First-principles data

## Nb2Sn2S5ClSe2 (Cm), far pair
PBE+D3(BJ) results
shortest Cl···Cl pair distance d_min: 6.461 angstrom